Compound  Space group  System  Method  Remark  Result
K2NiF4-type O4Sr2Zr  -  uniaxially strained by -0.5% along [110]  r²SCAN  -  lattice constant a 4.117 Å; lattice constant c 12.79 Å; density 5.062 g/cm³; mean distance to the nearest neighbour 2.172 Å; shortest distance from Sr to its first shell of neighbours 2.402 Å; longest distance from Sr to its first shell of neighbours 2.402 Å
Cu3InO2  P2  (001) plane strained biaxially by +3.6%  GGA-PBE  -  energy relative to the unstrained cell 3.123 meV/atom; mean in-plane stress, positive in tension 0.997 GPa
La2O2Te (lanthanum oxytelluride)  I4/mmm  +2% (001) biaxial strain, out-of-plane dimension fixed  GGA-PBE  without LO-TO splitting  highest zone-center phonon 380 cm⁻¹
rhombohedral cesium germanium trichloride  R3m  (0001) plane strained biaxially by +1.5%  GGA-PBE  -  energy relative to the unstrained cell 0.498 meV/atom; mean in-plane stress, positive in tension 0.211 GPa